Q: What does PBEsol give for anatase TiO2 with 4 In for Ti and 4 Sb for Ti in 8 formula units (lowest arrangement found, stress-free, space group I-4m2, the ideal anatase cell's axes a ≤ b, single domain at 0 K and fixed strain) (remark: the same calculation in r2SCAN+rVV10 missed its lab check)?
A: The average static dielectric constant is 10.7, the static dielectric tensor component εaa is 11.3, the b-axis static k value is 11.3 and the total (ionic + electronic) dielectric constant in the c direction is 9.54.

Q: What does PBEsol give for rutile TiO2 with 2 Al for Ti and 1 O vacancy in 8 formula units (lowest arrangement found, (101) film at 0% biaxial strain, space group Cm, the ideal rutile cell's axes, single domain at 0 K and fixed strain) (remark: the same calculation in r2SCAN+rVV10 missed its lab check; undoped rutile TiO2 comes out much too soft)?
A: The average static dielectric constant is 45.3, the static dielectric constant perpendicular to the film is 67.0, the static dielectric tensor component εaa is 29.2, the b-axis static k value is 29.1 and the total (ionic + electronic) dielectric constant in the c direction is 77.7.

Q: What does LDA give for P42/nmc tetragonal ZrO2 containing 6.25% cerium on the metal sites (epitaxially strained to the (001) plane of the polar phase at 0% biaxial strain, in its own lowest-energy orientation, single Zr30Ce2O64 SQS) (remark: the same calculation in r2SCAN+rVV10 missed its lab check)?
A: The εr^S (static, mean) is 44.4, the clamped static out-of-plane κ for a fourfold axis lying in the film plane is 55.1, the lowest eigenvalue of the clamped static dielectric tensor is 20.8, the intermediate principal component of the static permittivity tensor (clamped) is 55.1 and the highest principal static relative permittivity at constant strain is 57.1.

Task: estimate the HSE06 result for monoclinic (P21/c) ZrO2 with Ga on 3.12% of cation sites and F on 1.56% of anion sites (zero stress, one Zr31GaO63F special quasirandom structure (SQS)).
Answer: εr^S (static, mean) 19.0, lowest eigenvalue of the clamped static dielectric tensor 16.1, intermediate principal component of the static permittivity tensor (clamped) 19.8 and highest principal static relative permittivity at constant strain 21.1

Task: estimate the HSE06 result for P42/nmc tetragonal HfO2 containing 37.5% cerium on the metal sites (zero stress, one Hf20Ce12O64 special quasirandom structure (SQS)) (remark: the same calculation in r2SCAN+rVV10 missed its lab check; the tetragonal cell is distorted, and is tetragonal only on average).
Answer: εr^S (static, mean) 30.7, lowest eigenvalue of the clamped static dielectric tensor 24.4, intermediate principal component of the static permittivity tensor (clamped) 32.5 and highest principal static relative permittivity at constant strain 35.3

Q: What does r2SCAN give for P42/nmc tetragonal Hf0.5Zr0.5O2 containing 6.25% titanium on the metal sites (epitaxially strained to the (111) plane of the polar phase at +1% biaxial strain, in its own lowest-energy orientation, single Hf15Zr15Ti2O64 SQS) (remark: the same calculation in r2SCAN+rVV10 missed its lab check; the tetragonal cell is distorted, and is tetragonal only on average)?
A: The εr^S (static, mean) is 60.2, the static εzz at fixed strain, z along the film normal and the fourfold axis at about 55° to z is 62.2, the lowest eigenvalue of the clamped static dielectric tensor is 18.9, the intermediate principal component of the static permittivity tensor (clamped) is 54.8 and the highest principal static relative permittivity at constant strain is 106.8.

Task: estimate the HSE06 result for (In, Ta) co-doped monoclinic HfO2 (P21/c) with 6.25% In and 6.25% Ta on the cation sites (zero stress, one Hf28In2Ta2O64 special quasirandom structure (SQS)).
Answer: εr^S (static, mean) 17.6, lowest eigenvalue of the clamped static dielectric tensor 14.7, intermediate principal component of the static permittivity tensor (clamped) 18.2 and highest principal static relative permittivity at constant strain 19.9

Q: What does HSE06 give for the tetragonal (P42/nmc) phase of ZrO2 doped with Ni on 9.38% of cation sites, with 4.69% of the O sites vacant for charge compensation (zero stress, one Zr29Ni3O61 special quasirandom structure (SQS)) (remark: the same calculation in r2SCAN+rVV10 missed its lab check; the tetragonal cell is distorted, and is tetragonal only on average)?
A: The εr^S (static, mean) is 35.0, the lowest eigenvalue of the clamped static dielectric tensor is 25.6, the intermediate principal component of the static permittivity tensor (clamped) is 32.9 and the highest principal static relative permittivity at constant strain is 46.4.